When YVO4 (I41/amd) is measured, the band gap is 3.8 eV. r2SCAN gives wakefieldite (yttrium orthovanadate) a theoretical E_gap of 3.30 eV. PBEsol gives NaCaLaF6 (P3) a theoretical E_gap of 6.71 eV.